Calculated properties

Within a mean-field microkinetic model on RPBE//rev-vdW-DF2 (worse than guessing on published processes), the thermal ALD process for Ti₅Si₃ with TiI₄ as the first precursor and Si₂H₆ as the second reactant on Si- and Ti-co-terminated Ti₅Si₃(0001) (doses: 10 Pa for 2 s then 100 Pa for 10 s, with 5 s purges) (remark: this model missed its lab check; some by-products' volatility is assumed; etching; that may be false, as this functional puts deposition too far uphill; etching may be this functional's error) is found to have a net areal density of Si atoms added per cycle at 400 °C of -2.4 atoms/nm² and a net areal density of Ti atoms added per cycle at 400 °C of -4.0 atoms/nm².
thermal ALD of TiSi2 on Si/Ti-terminated C54-TiSi2(131) (axes a < b < c) from TiCpCl3, then Si2Cl6, then H2 (doses: 10 Pa for 2 s then 100 Pa for 10 s then 100 Pa for 10 s, with 5 s purges) was studied in a mean-field microkinetic model on RPBE//rev-vdW-DF2 (worse than guessing on published processes) (remark: this model missed its lab check; the model has no sink for the precursor's carbon, so any that stays limits growth; no growth of TiSi2, with solid TiC favoured; that may be false, as this functional puts deposition too far uphill; not yet steady), where its net areal density of Si atoms added per cycle at 400 °C equals 0.0095 atoms/nm² and its net areal density of Ti atoms added per cycle at 400 °C equals 0.039 atoms/nm².